{"compound": "monoclinic Zn2Si2SbAs3", "space_group": "C2", "method": "r²SCAN", "strongest infrared line [cm-1]": 383, "strongest infrared line's intensity [km/mol]": 296, "total infrared intensity [km/mol]": 1308, "highest polar longitudinal frequency [cm-1]": 392}
{"compound": "cubic ZnCr5Se8", "space_group": "F-43m", "method": "r²SCAN", "highest phonon frequency [cm-1]": 282, "mean phonon frequency [cm-1]": 171, "Debye temperature of the mean phonon frequency [K]": 328, "widest phonon gap [cm-1]": 17, "zero point energy [meV/atom]": 31.8, "isochoric specific heat at 298 K [J/(g K)]": 0.342}
{"compound": "triclinic Ba(PF6)F", "space_group": "P-1", "system": "hole carriers", "method": "r2SCAN + SOC", "Seebeck coefficient at 600 K (doping 1e+18 per cm³) [μV/K]": 745, "Seebeck coefficient at 600 K (doping 1e+19 per cm³) [μV/K]": 546, "Seebeck coefficient at 600 K (doping 1e+20 per cm³) [μV/K]": 347, "Seebeck coefficient at 600 K (doping 1e+21 per cm³) [μV/K]": 137}
{"compound": "KTl2MoF6", "space_group": "Fm-3m", "method": "r2SCAN+U", "remark": "has imaginary modes; without LO-TO splitting", "highest zone-center phonon [cm⁻¹]": 545}
{"compound": "orthorhombic Sr3MgGe2", "space_group": "Ibam", "system": "evaluated at temperature T = 300 K", "method": "r²SCAN", "median free path (heat carriers) [nm]": 18, "median speed (heat carriers) [km/s]": 2.0, "median lifetime (heat carriers) [ps]": 8.2}
{"compound": "trigonal Cs2LiGaF6", "space_group": "P-3m1", "method": "r²SCAN", "isochoric specific heat at 298 K [J/(g K)]": 0.475}
{"compound": "orthorhombic AuAsSe", "space_group": "Pca21", "method": "r2SCAN and r2SCAN+rVV10", "electronic permittivity": 16.1, "ionic permittivity": 1.68, "refractive index": 4.02, "birefringence": 1.369, "reflectance below the gap": 0.362, "electronic polarisability [Å³ per formula unit]": 13.9}
{"compound": "tetragonal KCu4Se3", "space_group": "P4/mmm", "method": "r²SCAN", "resistivity rise at 300 K [% per K]": 0.34, "resistivity at 77 K [μΩ cm]": 18, "resistivity of 8nm wire along best of three axes at 300 K [μΩ cm]": 87, "current weighted mean free path at 300 K [nm]": 4.4, "Drude lifetime at 300 K [fs]": 12, "electronic thermal conductivity by Wiedemann Franz at 300 K [W/(m K)]": 9.0}